When Zr5CuSn3 in P63/mcm (r2SCAN structure) is calculated with HSE06 + Boltzmann transport with a constant mean free path (remark: not checked against measurements), the transverse orbital magnetoresistance Δρ/ρ at Bλ = 100 T nm (averaged over three axes) is 3.9 %, the transverse orbital magnetoresistance Δρ/ρ at Bλ = 1000 T nm (averaged over three axes) is 62 %, the orbital Δρ/ρ (B ∥ I, three-axis average, Bℓ = 100 T nm) is 1.5 % and the orbital Δρ/ρ (B ∥ I, three-axis average, Bℓ = 1000 T nm) is 21 %.
When Ba in Im-3m (r2SCAN structure) is calculated with r2SCAN + Boltzmann transport with a constant mean free path (remark: not checked against measurements; the structure isn't fully relaxed), the transverse orbital magnetoresistance Δρ/ρ at Bλ = 100 T nm (averaged over three axes) is 0.55 %, the transverse orbital magnetoresistance Δρ/ρ at Bλ = 1000 T nm (averaged over three axes) is 30 %, the orbital Δρ/ρ (B ∥ I, three-axis average, Bℓ = 100 T nm) is 0.37 % and the orbital Δρ/ρ (B ∥ I, three-axis average, Bℓ = 1000 T nm) is 17 %.
We ran r2SCAN with spin–orbit coupling + Boltzmann transport with a constant mean free path on beta-AlB$_4$Lu (r2SCAN-relaxed structure, c < a < b) (remark: not checked against measurements) and found that its transverse orbital magnetoresistance Δρ/ρ at Bλ = 100 T nm (averaged over three axes) is 3.4 %, its transverse orbital magnetoresistance Δρ/ρ at Bλ = 1000 T nm (averaged over three axes) is 61 %, its orbital Δρ/ρ (B ∥ I, three-axis average, Bℓ = 100 T nm) is 1.8 % and its orbital Δρ/ρ (B ∥ I, three-axis average, Bℓ = 1000 T nm) is 24 %.
When As$_2$Hf in Pnma (structure optimized with r2SCAN, axes chosen so that c > a > b) is calculated with PBEsol + Boltzmann transport with a constant mean free path (remark: not checked against measurements), the transverse orbital magnetoresistance Δρ/ρ at Bλ = 100 T nm (averaged over three axes) is 3.7 %, the transverse orbital magnetoresistance Δρ/ρ at Bλ = 1000 T nm (averaged over three axes) is 130 %, the orbital Δρ/ρ (B ∥ I, three-axis average, Bℓ = 100 T nm) is 1.4 % and the orbital Δρ/ρ (B ∥ I, three-axis average, Bℓ = 1000 T nm) is 22 %.